Calculated properties

cubic NbAu3Se4 [P-43m]; PBEsol; average electron effective mass 0.21 m0
rhombohedral Bi2Te3 [R-3m]; B3LYP; computed bandgap 1.24 eV [measured: band gap 0.13 eV (tetradymite-type, 300 K)]
cubic Mo3Si [Fm-3m]; r2SCAN; frequency of the lowest Γ-point optical mode (negative values denote imaginary frequencies) 171.6 cm-1
monoclinic Sn5MgO6 [Cm], uniaxial [010] strain of +1.6%; PBE; lattice parameter along the a axis 11.38 Å; unit-cell parameter b 5.569 Å; lattice constant c 7.395 Å; ρ 5.201 g/cc; mean NN distance 2.148 Å; shortest Sn nearest-neighbour distance 2.238 Å